Simulation summary

optB88-vdW run on Ba1 Cl4 Pb1 [P4/mmm] finished: me* = 0.44 m_0
r2SCAN0 run on As4 Co1 P4 Rh3 [P1] finished: strong-absorption onset (α = 10 μm⁻¹) = 2.113 eV, reflectance R at λ = 589 nm = 45.14 %, n at 589 nm = 5.053, optical extinction coefficient at a wavelength of 589 nm = 0.451, n at 193 nm = 1.932, optical extinction coefficient at a wavelength of 193 nm = 2.967
mBEEF run on Zn2Se3O [Pn-3m] (remark: doubtful: the cell and its end members may not have kept one structure) finished: energy of mixing ΔE_mix (reference states: ZnO₂ and ZnSe₂, both in space group Fm-3m) = 85.18 meV/atom
DFT-PBEsol run on B1 Rh3 Sn1 [P4/mbm] finished: bulk modulus B0 = 225 GPa
mBEEF run on Hg4 Mg1 S1 Te4 [Imm2] (remark: doubtful: it includes the strain energy of another functional's geometry) finished: formation energy = -0.43 eV atom⁻¹
PET-OMat-S (machine-learned potential) run on La1 Si2 Sr1 Zn2 [P-3m1] finished: lowest zone-centre optic mode frequency (negative when imaginary) = 90.82 cm⁻¹
DFT (r2SCAN) run on Bi4 Br1 Ca4 I3 O8 [Cm] (remark: doubtful: it includes the strain energy of another functional's geometry) finished: formation energy = -2.06 eV atom⁻¹
mTASK run on O6 Ru1 Te1 Tl1 [P312], (11-20) face, 7.9 Å film finished: density of states within about 0.2 eV of the Fermi energy = 0.248 states/eV per atom, electron spin polarization in an energy window around EF = 10.34 %, largest local magnetic moment (spin contribution) = 1.883 μ_B
optB88-vdW run on Cu2 Mg1 Se4 Sn1 [Pmn2₁], (010) face, 14.0 Å film (remark: doubtful: it includes the strain energy of another functional's geometry) finished: specific surface energy = 0.65 J/m²
DFT (r2SCAN) run on Ca1 Cu4 La2 Si4 [Immm], neutral V_{La} defect, 33-atom cell finished: density of states within about 0.4 eV of the Fermi energy = 0.447 states/eV per atom
MACE-MPA-0 (machine-learned potential) run on Fe1 Pt1 Sb2 Ti2 [I-42d] finished: formation energy = -0.66 eV atom⁻¹
hybrid DFT (HSE06) run on As2 Cs1 K1 P1 [Fmmm], S_{As} defect, 1 in 12 finished: calculated HOMO-LUMO energy gap ΔEHL = 0.506 eV, net μ_spin per cell = 1 μ_B, largest local magnetic moment (spin contribution) = 0.129 μ_B
r2SCAN+D4 run on In3 P2 Sb1 [P3m1], neutral Pᵢ defect, 48-atom cell, from the pure elements finished: E_form = 2.72 eV
r2SCAN+SOC run on Ag2 In3 La3 Rh1 [P31m], neutral V_{La} defect, 27-atom cell finished: density of states within about 0.4 eV of the Fermi energy = 0.775 states/eV per atom
v2-sregTM run on α-cristobalite BeF2 [P41212] finished: calculated smallest direct gap = 8.003 eV
hybrid DFT (HSE06) run on Ga1 O1 [Immm], (010) face, 7.9 Å film finished: calculated smallest direct gap = 3.235 eV
hybrid DFT (HSE06) run on layered LiRhO₂, (11-20) face, 4.6 Å film (remark: doubtful: the run may have ended in a false, metastable or unconverged electronic or spin state) finished: EA = 4.56 eV
DFT (r2SCAN) run on B1 H3 Na1 [P-1], Li_{Na} defect, 1 in 12 finished: lattice parameter a = 4.431 Å, lattice parameter b = 4.745 Å, unit-cell edge length c = 5.479 Å, average distance from the dopant site to its 5 nearest neighbors = 2.067 Å, change in average atomic volume = -1.752 %
hybrid DFT (HSE06) run on Cs1 O1 Rb1 [R3m], (11-20) face, 4.1 Å film finished: EA = 1.00 eV
DFT (r2SCAN) run on Te [Pm-3m], (111) face, 10.9 Å film finished: EA = 5.53 eV; vs lab value: Te (P3121): electron affinity = 4.44 eV (298 K)
DFT (LDA) run on Co3 Ga2 Ge2 [Immm] finished: density of states within about 0.4 eV of the Fermi energy = 0.578 states/eV per atom
hybrid DFT (HSE06) run on V4ZnC2S [P-6m2], neutral Zn-on-C antisite, 32-atom cell finished: density of states within about 0.4 eV of the Fermi energy = 0.425 states/eV per atom
bond-order (force field) run on Cd5Se4Te [I-4] finished: atomic volume = 28.7 Å³ per atom
DFT-PBEsol run on Au1 Ti1 Zn2, (110)-cut slab, about 9 Å thick finished: density of states within about 0.2 eV of the Fermi energy = 0.626 states/eV per atom
r2SCAN-L run on As3 Ga3 In5 Sb5 [Cm], neutral V_{As} defect (site 3 of 3), 32-atom cell, from the pure elements (remark: doubtful: it includes the strain energy of another functional's geometry) finished: E_form = 2.20 eV
HSE03 run on Cd3ZnS4 [P3m1], As substituting for S (site 5 of 8), 1 in 24 finished: calculated largest energy gap near the Fermi level = 0.945 eV, calculated HOMO-LUMO energy gap ΔEHL = 0.476 eV, net μ_spin per cell = 1 μ_B, largest local magnetic moment (spin contribution) = 0.301 μ_B
TM run on Al12 W1 [Im-3], Hg_{Al} defect, 1 in 24 finished: density of states within about 0.4 eV of the Fermi energy = 0.385 states/eV per atom
DFT-PBEsol run on BaAgF5 [P-1], neutral F vacancy (site 3 of 5), 28-atom cell (remark: doubtful: a label or description may not fit the structure that was computed) finished: largest local magnetic moment (spin contribution) = 0.379 μ_B
DFT (r2SCAN) run on Mg1 O6 W1 Zn2 [R3], neutral Hᵢ defect, 40-atom cell finished: maximum host-atom displacement = 1.332 Å
rVV10 run on Hf3 S4 Se4 Ti1 [Pm], 2D slab, 2 layers finished: hole conductivity effective mass (directional harmonic mean) = 0.197 m_0
DFT (r2SCAN) run on Ba6 Pd1 Sr2 [Fm-3m], (111) face, 14.4 Å film finished: electron work function = 2.38 eV
PBE0-1/3 run on Ag2 Al1 As1 S4 [P1] finished: calculated largest energy gap near the Fermi level = 3.554 eV, calculated HOMO-LUMO energy gap ΔEHL = 3.554 eV